| compound | space group | theory | result |
|---|---|---|---|
| MgHfAuIn | P4mm, #99 | r2SCAN | colour CIELAB (L*) 79; colour CIELAB (a*) 0.00; colour CIELAB (b*) -1; colour CIELAB (C*) 1 |
| Fe3Rh3Ir2 | Pmmm | r2SCAN | mean Bader basin volume (Fe) 9.7 Å³; mean Bader basin volume (Rh) 14.7 Å³; mean Bader basin volume (Ir) 17.1 Å³ |
| ZnGaAlTe4 | I-4, #82 | r²SCAN+rVV10 | volume 30.2 Å³/atom |
| MgCdSe2 | I-42d | r²SCAN+rVV10 | electron mass (in the ab plane) 0.18 m_e; electron mass (along c) 0.19 m_e |